DFT results

r²SCAN molecular dynamics predicts that the recoil ejection of HfCl4 from the surface of initially bare amorphous HfO2, with O replaced by 2 Cl at 5.0 per nm² (kick away from the surface along its normal, on HfCl4 as a whole incl. bridging ligands, 1 Hf-O, 1 Hf-Cl and 1 Cl-Hf anchoring bonds, Hf 1.94 Å below the topmost atom, 1.19 nm² cell, 0 K) (remark: not checked against measurements; may be off, as the trajectory didn't conserve energy well; a learned potential made the glass; the threshold for a recoil of one of its atoms alone could be quite different) has a recoil energy threshold of 2.49 eV and a ratio of the recoil energy threshold to the removal energy with atoms held fixed of 0.64. r²SCAN molecular dynamics predicts that the recoil ejection of Al from the surface of F/Al(100) at a coverage of 0.8 atoms/nm² (outward normal kick, Al site with 8 Al-Al and 1 Al-F bonds to the surface, 1.16 Å down from the uppermost atom, 1.27 nm² surface cell at 0 K) (remark: this method missed its lab check on differences between elements' cohesive energies; it probably has to squeeze past another atom) has a recoil energy threshold of 4.89 eV and a ratio of the recoil energy threshold to the removal energy with atoms held fixed of 1.09. r²SCAN molecular dynamics predicts that the recoil ejection of SiH3 from the surface of initially bare Si(111), with adatoms and rest atoms (2×2), then modified (added H: 15.6 per nm²) (center-of-mass impulse on SiH3 along the outward normal, with its Si atom 0.73 Å below the highest atom and 1 Si-Si bond to the substrate, cell area 1.54 nm², T = 0 K) (remark: this method missed its lab check on differences between elements' cohesive energies; the threshold for a recoil of one of its atoms alone could be quite different) has a recoil energy threshold of 3.83 eV and a ratio of the recoil energy threshold to the removal energy with atoms held fixed of 1.28.